DFT results

Hf3ZrN4 (P4/mmm); rev-vdW-DF2; electronic DOS in a window of about ±0.2 eV centered on the Fermi energy: 0.297 states/eV per atom
CoAl2 (Fm-3m, #225); DFT-HSE06; electronic DOS in a window of about ±0.2 eV centered on the Fermi energy: 0.493 states/eV per atom; average band velocity magnitude at EF: 7.417 10⁵ m/s; polycrystalline shear modulus in the Voigt-Reuss-Hill approximation: 51.57 GPa; E_VRH: 136.4 GPa; elastic modulus C11: 207.6 GPa; elastic modulus C12: 88.72 GPa
Hf2Ni (I4/mcm, #140); WC; electronic DOS in a window of about ±0.2 eV centered on the Fermi energy: 1.038 states/eV per atom
HfPtNiGa (F-43m); DFT-r2SCAN; electronic DOS in a window of about ±0.2 eV centered on the Fermi energy: 0.587 states/eV per atom; average band velocity magnitude at EF: 4.549 10⁵ m/s
Ta4Mn (I4/m); DFT-r2SCAN; electronic DOS in a window of about ±0.2 eV centered on the Fermi energy: 0.778 states/eV per atom
Pd3Cu (P6_3/mmc, #194); HSEsol+SOC; electronic DOS in a window of about ±0.2 eV centered on the Fermi energy: 0.644 states/eV per atom
MgWRh2 (P4/mmm); WC; electronic DOS in a window of about ±0.2 eV centered on the Fermi energy: 0.637 states/eV per atom; average band velocity magnitude at EF: 5.178 10⁵ m/s; polycrystalline shear modulus in the Voigt-Reuss-Hill approximation: 101.3 GPa; E_VRH: 255.3 GPa; elastic modulus C11: 355.1 GPa; elastic modulus C12: 87.10 GPa
HfPdGeSi (Pmn2_1, #31), with the lattice vectors of TiPdGeSi; vdW-DF-C09; electronic DOS in a window of about ±0.2 eV centered on the Fermi energy: 0.365 states/eV per atom
ZrMoSe3Te (P3m1), -1% biaxial strain in the (0001) plane; HSE03; electronic DOS in a window of about ±0.2 eV centered on the Fermi energy: 0.317 states/eV per atom
T′-phase lanthanum copper oxide, (110) plane strained biaxially by +1%; DFT (LDA); electronic DOS in a window of about ±0.2 eV centered on the Fermi energy: 0.159 states/eV per atom; E(ε) − E(0): 2.535 meV per atom; mean in-plane stress σ∥ (positive = tensile): 2.919 GPa
Nb2Zn (I4/mcm, #140); AM05; electronic DOS in a window of about ±0.2 eV centered on the Fermi energy: 0.798 states/eV per atom
PtAuAgIn (P4_2/mmc, #131); WC; electronic DOS in a window of about ±0.2 eV centered on the Fermi energy: 0.357 states/eV per atom